DFT results

formula & space group & case & method & remark & surface energy σ [J m⁻²] \\
\hline
AlRu$_{3}$NbTi & Amm2 & (0 1 0) surface, thickness t = 8.6 Å & vdW-DF-cx & doubtful: it includes the strain energy of another functional's geometry & 2.99 \\
LaRhSn2 & Cmcm & (001) surface, 4.6 Å film & HSE12 & doubtful: it includes the strain energy of another functional's geometry & 1.07 \\
Cu$_{4}$Co$_{3}$ & Imm2 & (1 1 0) surface, thickness t = 10.1 Å & MEAM (force field) & - & 1.44 \\
Hf6NiSe2 & P-62m & (10-10) surface, 6.3 Å film & PET-OMat-S (machine-learned potential) & - & 1.04 \\
In$_{2}$CuAgSe$_{4}$ & I$\bar{4}$2m & (1 0 0) surface, thickness t = 14.8 Å & DFT-PBEsol & - & 0.80 \\
Ti$_{3}$PN & Cmcm & (1 1 0) surface, thickness t = 9.1 Å & DFT (r2SCAN) & - & 2.39 \\
InCuRhNb & F$\bar{4}$3m & (1 1 0) surface, thickness t = 8.9 Å & r2SCAN+rVV10 & - & 2.03 \\
NiCuAl2 & R3m & (11-20) surface, 5.5 Å film & SOGGA & doubtful: it includes the strain energy of another functional's geometry & 1.65 \\